{"compound": "NbNi2Cu", "space_group": "I4/mmm", "method": "r²SCAN-L", "volume [A^3/atom]": 12.6}
{"compound": "Co2HfV", "space_group": "P4/mmm", "method": "r²SCAN-L", "volume [A^3/atom]": 14.1}